crystal & space group & case & functional & result \\
\hline
willemite-II Si$_3$N$_4$ & I$\bar{4}$3d & biaxially strained by -0.5% in the (111) plane & SevenNet-l3i5+D3(BJ) (machine-learned potential) & energy relative to the unstrained cell 0.933 meV/atom; mean in-plane stress, positive in tension -3.141 GPa \\
InGaTe$_2$ & I222 & under uniaxial strain of +1.5% in the [100] direction & GGA-PBE & energy relative to the unstrained cell 0.954 meV/atom; uniaxial stress, positive in tension 0.726 GPa \\
zinc-blende AlAs & - & biaxially strained by -3% in the (110) plane & GFN1-xTB (tight binding) & energy relative to the unstrained cell 14.35 meV/atom; mean in-plane stress, positive in tension -3.457 GPa \\
InCu7O4 & C2/m & -2% biaxial strain in the (100) plane & GGA-PBEsol & energy relative to the unstrained cell 1.226 meV/atom; mean in-plane stress, positive in tension -0.670 GPa \\
In$_3$GaP$_4$ & P$\bar{4}$3m & biaxially strained by +1.2% in the (111) plane & SevenNet-l3i5 (machine-learned potential) & energy relative to the unstrained cell 3.022 meV/atom; mean in-plane stress, positive in tension 1.605 GPa \\
Ti$_2$W$_3$ & Fmmm & biaxially strained by -0.75% in the (010) plane & EAM (force field) & energy relative to the unstrained cell 2.391 meV/atom; mean in-plane stress, positive in tension -3.130 GPa \\
PbZnSe$_2$ & R$\bar{3}$m & biaxially strained by -1.2% in the (0001) plane & revPBE+D3(BJ) & energy relative to the unstrained cell 1.773 meV/atom; mean in-plane stress, positive in tension -1.176 GPa \\
Pb$_2$ZrTiO$_6$ & P4mm & under biaxial strain of -4.5% in the (001) plane, other dimensions fixed & LDA & energy relative to the unstrained cell 68.08 meV/atom; mean in-plane stress, positive in tension -19.90 GPa \\